Q: What does r²SCAN give for rhombohedral NiCdSe2 (space group R3m) ((0001) plane strained biaxially by +1.6%, remaining dimensions unchanged)?
A: The DOS within ~0.2 eV of EF is 0.477 states/eV per atom, the ⟨vF⟩ is 3.232 10⁵ m/s, the electron spin polarization in an energy window around EF is -35.96 % and the highest spin magnetic moment among all atomic sites is 1.229 μ_B.

Task: estimate the LDA result for monoclinic NiFeP2Br2 (space group Pm).
Answer: DOS within ~0.2 eV of EF 0.526 states/eV per atom

Q: What does GGA-PBE give for CdInTeSe (space group P4/mmm)?
A: The DOS within ~0.2 eV of EF is 0.221 states/eV per atom and the ⟨vF⟩ is 11.42 10⁵ m/s.

Q: What does RPBE give for trigonal Pt3S2Se4 (space group P-3m1) (remark: doubtful)?
A: The DOS within ~0.2 eV of EF is 0.178 states/eV per atom.

Task: estimate the AM05 result for Nb2CAs MAX phase.
Answer: DOS within ~0.2 eV of EF 0.369 states/eV per atom

Task: estimate the GGA-PBEsol result for rhombohedral NbTaCN (space group R3m) (biaxial ε∥ = +2%, (10-10) plane).
Answer: DOS within ~0.2 eV of EF 0.298 states/eV per atom, ⟨vF⟩ 7.621 10⁵ m/s, E_strain 15.86 meV/atom and average of the two in-plane principal stresses (tension taken as positive) 11.42 GPa

Task: estimate the PW91 result for Zr2Ni2Ge3Si (space group Pm) (+1.8% shear strain between [100] and [010]).
Answer: DOS within ~0.2 eV of EF 0.310 states/eV per atom

Task: estimate the PBE+D3 result for hexagonal RbC8 (space group P6/mmm) ((0001) plane strained biaxially by +2%, remaining dimensions unchanged).
Answer: DOS within ~0.2 eV of EF 0.245 states/eV per atom and average of the two in-plane principal stresses (tension taken as positive) 11.80 GPa

Q: What does GGA-PBE give for a 2D sheet of WSeTe?
A: The DOS within ~0.2 eV of EF is 0.267 states/eV per atom.

Q: What does revTPSS give for hexagonal AgMo2KC2 (space group P-6m2)?
A: The DOS within ~0.2 eV of EF is 0.593 states/eV per atom.

Q: What does GGA-PBE give for trigonal NbTaN2 (space group P3m1)?
A: The DOS within ~0.2 eV of EF is 0.254 states/eV per atom and the ⟨vF⟩ is 3.280 10⁵ m/s.

Q: What does revTPSS give for monoclinic PtNbSe4 (space group P2/m)?
A: The DOS within ~0.2 eV of EF is 0.600 states/eV per atom.

Q: What does GGA-PBE give for delta-WN (-1.6% uniaxial strain parallel to [1-100])?
A: The DOS within ~0.2 eV of EF is 0.522 states/eV per atom, the ⟨vF⟩ is 6.978 10⁵ m/s, the E_strain is 4.275 meV/atom and the applied uniaxial stress (σ > 0 for tension) is -8.331 GPa.

Q: What does GGA-PBE give for orthorhombic Pt2SiGe (space group Pmc2_1)?
A: The DOS within ~0.2 eV of EF is 0.245 states/eV per atom.

Task: estimate the r²SCAN result for SnPb2Ge3 (space group I-4m2).
Answer: DOS within ~0.2 eV of EF 0.124 states/eV per atom

Task: estimate the GGA-PBEsol result for Sr2Y2CP2 (space group P-6m2).
Answer: DOS within ~0.2 eV of EF 0.204 states/eV per atom, GH 21.37 GPa, VRH-averaged elastic modulus E 57.10 GPa, C11 92.59 GPa, C12 60.62 GPa and C13 29.91 GPa

Q: What does LDA give for NbMo3 (space group P2/m)?
A: The DOS within ~0.2 eV of EF is 0.502 states/eV per atom and the ⟨vF⟩ is 7.324 10⁵ m/s.

Task: estimate the vdW-DF2 result for monoclinic MoPtSe4 (space group P2/m).
Answer: DOS within ~0.2 eV of EF 0.708 states/eV per atom

Q: What does GGA-PBE give for orthorhombic Fe2ReYSi2 (space group Cmmm) (in the YReRu2Si2 lattice)?
A: The DOS within ~0.2 eV of EF is 1.025 states/eV per atom, the electron spin polarization in an energy window around EF is -26.44 % and the highest spin magnetic moment among all atomic sites is 1.720 μ_B.

Q: What does AM05 give for hexagonal Sn2Mn3Zr3 (space group P-6m2) (in the Ti3Mn3Sn2 lattice)?
A: The DOS within ~0.2 eV of EF is 1.080 states/eV per atom, the electron spin polarization in an energy window around EF is -0.54 % and the highest spin magnetic moment among all atomic sites is 2.077 μ_B.

Task: estimate the LDA (VWN) result for tetragonal BiGa (space group P4/mmm) (in the GaSb lattice).
Answer: DOS within ~0.2 eV of EF 0.464 states/eV per atom and ⟨vF⟩ 10.35 10⁵ m/s

Q: What does GGA-PBE give for cubic HfMn2V (space group Fm-3m)?
A: The DOS within ~0.2 eV of EF is 0.712 states/eV per atom, the ⟨vF⟩ is 3.770 10⁵ m/s, the electron spin polarization in an energy window around EF is -25.56 % and the highest spin magnetic moment among all atomic sites is 0.518 μ_B.

Q: What does LDA give for orthorhombic CuNi2Ru (space group Cmmm) (in the CoNi2Cu lattice)?
A: The DOS within ~0.2 eV of EF is 1.235 states/eV per atom, the ⟨vF⟩ is 2.651 10⁵ m/s and the highest spin magnetic moment among all atomic sites is 0.000 μ_B.

Task: estimate the LAK result for hexagonal CuCo (space group P-6m2).
Answer: DOS within ~0.2 eV of EF 0.438 states/eV per atom, ⟨vF⟩ 5.668 10⁵ m/s, electron spin polarization in an energy window around EF -40.57 % and highest spin magnetic moment among all atomic sites 1.911 μ_B

Task: estimate the GGA-PBE result for orthorhombic Hf2Si2CGe3 (space group Amm2).
Answer: DOS within ~0.2 eV of EF 0.490 states/eV per atom

Task: estimate the AM05 result for orthorhombic W6Ti (space group Fmmm) (biaxial ε∥ = +2.4%, (001) plane).
Answer: DOS within ~0.2 eV of EF 0.609 states/eV per atom

Task: estimate the revTPSS result for hexagonal NiCe2Si3 (space group P-6m2) (+3% uniaxial strain parallel to [11-20]) (remark: doubtful).
Answer: DOS within ~0.2 eV of EF 0.962 states/eV per atom

Task: estimate the GGA-PBE result for L12 SiNi3 (in the PtNi3 lattice) (remark: doubtful).
Answer: DOS within ~0.2 eV of EF 0.526 states/eV per atom

Task: estimate the SCAN result for rhombohedral TaW4 (space group R-3m).
Answer: DOS within ~0.2 eV of EF 0.363 states/eV per atom

Q: What does GGA-PBEsol give for cubic Laves phase Al2La?
A: The DOS within ~0.2 eV of EF is 0.641 states/eV per atom and the m.p. is 1668 K.
In experiments on Al2La (Fd-3m), the melting point is 1405 °C, or 1678 K.

Task: estimate the RPBE result for hexagonal AlInTe3 (space group P6_3/mmc) (remark: doubtful).
Answer: DOS within ~0.2 eV of EF 0.103 states/eV per atom

Task: estimate the GGA-PBEsol result for In3CuSn (space group Cm) (remark: doubtful: the k-mesh, or the interpolation on it, may be too coarse).
Answer: DOS within ~0.2 eV of EF 0.380 states/eV per atom